With r2SCAN+rVV10, we obtain for K2AgNbS4 [Fddd] an energy given off on taking up O2 of 5.17 eV per molecule and a mass that the first step takes up as O2 of 5.9 %.

With r2SCAN+rVV10, we obtain for Na5In2Te6 [Cmc21] an energy given off on taking up O2 of 4.81 eV per molecule and a mass that the first step takes up as O2 of 5.8 %.

Calculations on antifluorite disodium telluride with r2SCAN+rVV10 yield an energy given off on taking up O2 of 4.46 eV per molecule and a mass that the first step takes up as O2 of 27.7 %.

Calculations on monoclinic dicopper tin trisulfide with r2SCAN meta-GGA (remark: the crystal is unstable) yield an energy given off on taking up O2 of 5.89 eV per molecule.

With r2SCAN+rVV10, we obtain for K2SbAs3Te2 [P1] (remark: the crystal is unstable) an energy given off on taking up O2 of 5.16 eV per molecule.

Calculations on CuSi2P3 [Imm2] with r2SCAN meta-GGA yield an energy given off on taking up O2 of 8.57 eV per molecule and a mass that the first step takes up as O2 of 30.1 %.

With r2SCAN meta-GGA, we obtain for Li3VS4 [I-42m] (remark: the crystal is unstable) an energy given off on taking up O2 of 5.24 eV per molecule.

With r2SCAN+rVV10, we obtain for Tl3BS3 [P21/m] an energy given off on taking up O2 of 6.48 eV per molecule and a mass that the first step takes up as O2 of 3.3 %.